Calculated properties

Al(hfac)(CH3) adsorbed on Ru(0001), hfac: hexafluoroacetylacetonate by rev-vdW-DF2 => shortest adsorbate-to-substrate Al–Ru bond distance 2.69 Å, shortest adsorbate-to-substrate O–Ru bond distance 2.12 Å, shortest adsorbate-to-substrate C–Ru bond distance 2.17 Å, d(Al–C) in the adsorbate 1.95 Å, max. Al-O bond length (adsorbate) 1.86 Å, max. O-C bond length (adsorbate) 1.42 Å
AlH3(NMe3) adsorbed on bare RuAl(110), coverage 1.00 × 10¹⁴ cm⁻², molecular state by vdW-DF2 (remark: partly dissociated, with a bond stretched by over 18%) => shortest Al(adsorbate)-Ru(surface) bond length 2.60 Å